Within r²SCAN, the (11-20) face of hexagonal Sb3 Si1 Zr5 [#193] is found to have a WF of 3.87 eV. Within r²SCAN, the (0 0 1) face of orthorhombic Cu1 La3 O1 [#63] is found to have a WF of 2.46 eV.